DFT results

## reaction Ru(dmpd)2* → Ru(CH3C(CH)CHC(CH2)CH3)(dmpd)* + H* on Ru(10-15) precovered with 1.2 dmpd per nm², 1.69 nm² cell, dmpd: 2,4-dimethylpentadienyl
r2SCAN+rVV10//rev-vdW-DF2 results
remark: the same calculation in rev-vdW-DF2 missed its lab check on clean surfaces' barriers; an adsorbed state may be short-lived
E_TS − E_IS, with the adsorbed reactant as initial state: 0.24 eV

## reaction Rh(cod)(Cp)* → Rh(cyclo[CH2CH2CHCHCH2CHCHCH])(Cp)* + H* on Rh(211) precovered with 1.1 (Cp) per nm², 1.78 nm² cell, cod: 1,5-cyclooctadiene
r2SCAN+rVV10//rev-vdW-DF2 results
remark: the same calculation in rev-vdW-DF2 missed its lab check on clean surfaces' barriers; an adsorbate's ring lies on the surface, and has nearly left its metal; the slab's lower magnetic state isn't used
E_TS − E_IS, with the adsorbed reactant as initial state: 0.72 eV

## the reaction Ir(CH2CHCHCH2)(Cp)* → Ir(CH2CHCHCH2)* + (Cp)* on Ir(211)
rev-vdW-DF2 results
remark: this method missed its lab check; DFT didn't follow the whole path
E_TS − E_IS, with the adsorbed reactant as initial state: 0.04 eV
transition-state energy relative to the gas-phase reactant: -4.42 eV

## Al(CH3)Cl(ads) → Al(CH3)(ads) + Cl(ads) on Al/Cu-terminated θ-CuAl2(101)
r2SCAN+rVV10//rev-vdW-DF2 results
remark: the same calculation in rev-vdW-DF2 missed its lab check
E_TS − E_IS, with the adsorbed reactant as initial state: 0.22 eV